aqueous half-reaction [VO2(H2O)4]⁺ + e⁻ ⇌ [VO(OH)2(H2O)2] + H2O; r2SCAN-D4/SMD//B3LYP-D4 with 12 explicit outer waters (remark: the method's mean absolute error on like measurements is 0.30 V); E°_red (vs. SHE): 0.28 V
the aqueous half-reaction [VOF2(H2O)3]⁺ + H⁺ + e⁻ ⇌ [VF2(OH)(H2O)3]⁺; PBE0-D3(BJ)/SMD//B3LYP-D4 with 12 explicit outer waters (remark: the method's mean absolute error on like measurements is 0.19 V); E°_red (vs. SHE): 0.91 V
aqueous half-reaction [Cu(C2H3N3)2(H2O)3]²⁺ + e⁻ ⇌ [Cu(C2H3N3)2]⁺ + 3 H2O, ligand, in any protonation state: 1,2,4-triazole; PBE0-D3(BJ)/SMD//B3LYP-D4 with no outer waters and a literature proton hydration energy (remark: the same calculation in ωB97M-V/SMD missed its lab check; the method's mean absolute error on like measurements is 0.38 V); E°_red (vs. SHE): 0.80 V
aqueous half-reaction [Cu(C6H4O2)(H2O)2] + e⁻ ⇌ [Cu(C6H5O2)(OH)]⁻ + H2O, ligand, in any protonation state: catecholate; r2SCAN-D4/SMD//B3LYP-D4 with no outer waters and a literature proton hydration energy (remark: the same calculation in ωB97M-V/SMD missed its lab check; the method's mean absolute error on like measurements is 0.26 V; a ligand is largely a radical, so the oxidation state is only formal); E°_red (vs. SHE): -0.04 V
aqueous half-reaction [MnF4(H2O)2]⁻ + e⁻ ⇌ [MnF4(H2O)2]²⁻; PBE0-D3(BJ)/SMD//B3LYP-D4 with 12 explicit outer waters (remark: the method's mean absolute error on like measurements is 0.19 V); E°_red (vs. SHE): 0.49 V
aqueous half-reaction [MnO4]⁻ + H⁺ + e⁻ ⇌ [MnO3(OH)]⁻; ωB97M-V/SMD//B3LYP-D4 with 12 explicit outer waters (remark: the method's mean absolute error on like measurements is 0.19 V; a relaxation didn't converge); E°_red (vs. SHE): 1.74 V
aqueous half-reaction [MoOF2(OH)2]⁻ + H2O + H⁺ + e⁻ ⇌ [MoF2(OH)3(H2O)]⁻; PBE0-D3(BJ)/SMD//B3LYP-D4 with 12 explicit outer waters (remark: the method's mean absolute error on like measurements is 0.19 V); E°_red (vs. SHE): -0.32 V
aqueous half-reaction [Co(C3H4N2)(H2O)5]³⁺ + e⁻ ⇌ [Co(C3H4N2)(H2O)5]²⁺, ligand, in any protonation state: imidazole; LC-ωPBE-D3(BJ)/SMD//B3LYP-D4 with no outer waters and a literature proton hydration energy (remark: the same calculation in ωB97M-V/SMD missed its lab check; the method's mean absolute error on like measurements is 0.44 V; a ligand is largely a radical, so the oxidation state is only formal; a species may have a lower form); E°_red (vs. SHE): 2.18 V
the aqueous half-reaction [CeF(H2O)7]³⁺ + e⁻ ⇌ [CeF(H2O)7]²⁺; PBE0-D3(BJ)/SMD//B3LYP-D4 with no outer waters and a literature proton hydration energy (remark: the same calculation in ωB97M-V/SMD missed its lab check; the method's mean absolute error on like measurements is 0.38 V); E°_red (vs. SHE): 2.20 V
the aqueous half-reaction [MoO2Cl2(OH)(H2O)]⁻ + H⁺ + e⁻ ⇌ [MoOCl2(OH)2(H2O)]⁻; r2SCAN-D4/SMD//B3LYP-D4 with no outer waters (remark: the same calculation in ωB97M-V/SMD missed its lab check; the method's mean absolute error on like measurements is 0.26 V); E°_red (vs. SHE): 0.03 V
aqueous half-reaction [Cu(CH4N2O)(H2O)5]²⁺ + e⁻ ⇌ [Cu(CH4N2O)(H2O)2]⁺ + 3 H2O, ligand, in any protonation state: urea; ωB97M-V/C-PCM//B3LYP-D4 with no outer waters and a literature proton hydration energy (remark: the same calculation in ωB97M-V/SMD missed its lab check); E°_red (vs. SHE): 0.80 V
aqueous half-reaction [Ru(C6H5N3)(H2O)5]³⁺ + e⁻ ⇌ [Ru(C6H5N3)(H2O)5]²⁺, ligand, in any protonation state: benzotriazole; r2SCAN-D4/SMD//B3LYP-D4 with no outer waters and a literature proton hydration energy (remark: the same calculation in ωB97M-V/SMD missed its lab check; the method's mean absolute error on like measurements is 0.26 V); E°_red (vs. SHE): 0.69 V